Computed values

| crystal | space group | case | method | volume [Å³/atom] |
|---|---|---|---|---|
| Ga2AlN3 | P3m1, #156 | (0001) biaxial strain, ε = -0.5% | GGA-PBEsol | 11.0 |
| WMoAl10 | P312 | - | r²SCAN | 15.1 |